First-principles data

According to r²SCAN+rVV10, a neutral Ag vacancy in Rb₂AgVSe₄ (Fddd) has a total magnetic moment change ΔM upon vacancy formation of 0.00 μ_B. According to r²SCAN+rVV10, a neutral Ag vacancy in Ag₂CdSnTeSe₃ (Cm) has a total magnetic moment change ΔM upon vacancy formation of 0.00 μ_B. At the r²SCAN+rVV10 level, a neutral Se vacancy in Tl₂HgSnSe₄ (I-42m) shows a total magnetic moment change ΔM upon vacancy formation of 0.00 μ_B. According to DFT (r2SCAN), a neutral O vacancy in Bi₃O₃S (R-3) has a total magnetic moment change ΔM upon vacancy formation of 0.00 μ_B. At the DFT (r2SCAN) level, a neutral O vacancy in β-MnO₂ shows a total magnetic moment change ΔM upon vacancy formation of 0.00 μ_B. At the DFT (r2SCAN) level, a neutral S vacancy in monoclinic Cu2GeS3 (Cc) shows a total magnetic moment change ΔM upon vacancy formation of 0.00 μ_B. According to r²SCAN+rVV10, a neutral Te vacancy in ScGeTe₄ (Cmc2₁) has a total magnetic moment change ΔM upon vacancy formation of 0.00 μ_B. According to DFT (r2SCAN), a neutral C vacancy in rock-salt NbC has a total magnetic moment change ΔM upon vacancy formation of 0.00 μ_B. According to r²SCAN+rVV10, a neutral Se vacancy in Cu₂CdSiTe₂Se₂ (Fmm2) has a total magnetic moment change ΔM upon vacancy formation of 0.00 μ_B. According to DFT (r2SCAN), a neutral O vacancy in Ba2CaPd3O6 (Fmmm) has a total magnetic moment change ΔM upon vacancy formation of 0.00 μ_B. According to r²SCAN+rVV10, a neutral Te vacancy in Y₄AgTe (Pnma) has a total magnetic moment change ΔM upon vacancy formation of 2.8 μ_B. According to r²SCAN+rVV10, a neutral Sc vacancy in ScIn₃S₆ (Pm) has a total magnetic moment change ΔM upon vacancy formation of 0.00 μ_B. At the DFT (r2SCAN) level, a neutral O vacancy in Sc₂In₄O₉ (P-3c1) shows a total magnetic moment change ΔM upon vacancy formation of 0.00 μ_B. According to DFT (PBEsol), a neutral Pt vacancy in ScPtSi (Pnma) has a total magnetic moment change ΔM upon vacancy formation of 0.00 μ_B. At the DFT (r2SCAN) level, a neutral N vacancy in SiPN₃ (P2₁) shows a total magnetic moment change ΔM upon vacancy formation of 1 μ_B. According to DFT (r2SCAN), a neutral Zn vacancy in Ca₂ZnO₃ (Cmc2₁) has a total magnetic moment change ΔM upon vacancy formation of 0.00 μ_B. According to DFT (r2SCAN), a neutral Zn vacancy in ordered Mg₀.₂₅Cd₀.₂₅Zn₀.₅S (I-42m) has a total magnetic moment change ΔM upon vacancy formation of 0.00 μ_B. At the r²SCAN+rVV10 level, a neutral Mg vacancy in Mg₃Al₂Se₆ (R-3m) shows a total magnetic moment change ΔM upon vacancy formation of 0.81 μ_B. At the r²SCAN+rVV10 level, a neutral Cu vacancy in CuIn2PSe2 (I-4m2) shows a total magnetic moment change ΔM upon vacancy formation of 0.00 μ_B. At the DFT (r2SCAN) level, a neutral O vacancy in Sc3BO6 (Pnma) shows a total magnetic moment change ΔM upon vacancy formation of 0.00 μ_B. According to r²SCAN+rVV10, a neutral Ge vacancy in GeNbTe6 (C2/m) has a total magnetic moment change ΔM upon vacancy formation of 0.00 μ_B. At the DFT (r2SCAN) level, a neutral N vacancy in Mo₄N₃ (Imm2) shows a total magnetic moment change ΔM upon vacancy formation of 0.00 μ_B. At the DFT (r2SCAN) level, a neutral N vacancy in ScTi2N2 (C2/m) shows a total magnetic moment change ΔM upon vacancy formation of 0.00 μ_B. According to r²SCAN+rVV10, a neutral Mg vacancy in ordered Mg₀.₇₅Cd₀.₂₅Te (P-43m) has a total magnetic moment change ΔM upon vacancy formation of 0.00 μ_B. According to DFT (r2SCAN), a neutral O vacancy in Li₄Cu₃Ni₃Te₂O₁₆ (R32) has a total magnetic moment change ΔM upon vacancy formation of -2.02 μ_B. According to DFT (r2SCAN), a neutral N vacancy in Ti₄GaN₂ (Cmcm) has a total magnetic moment change ΔM upon vacancy formation of 0.00 μ_B. At the r²SCAN+rVV10 level, a neutral Cu vacancy in AgCuCdSiTe₄ (I-4) shows a total magnetic moment change ΔM upon vacancy formation of 0.00 μ_B. According to DFT (r2SCAN), a neutral Zn vacancy in Ca2Ni7ZnP3 (I-4m2) has a total magnetic moment change ΔM upon vacancy formation of 0.00 μ_B. At the DFT (r2SCAN) level, a neutral O vacancy in K₃BaNb₄O₁₂ (Im-3m) shows a total magnetic moment change ΔM upon vacancy formation of 0.00 μ_B. According to DFT (r2SCAN), a neutral Zn vacancy in Zn₂HfO₄ (P4₁22) has a total magnetic moment change ΔM upon vacancy formation of 1.94 μ_B. At the DFT (r2SCAN) level, a neutral N vacancy in MgTiN2 (I-42d) shows a total magnetic moment change ΔM upon vacancy formation of 0.00 μ_B. According to DFT (r2SCAN), a neutral Al vacancy in AgAl3As2Te2 (P-4m2) has a total magnetic moment change ΔM upon vacancy formation of 0.00 μ_B.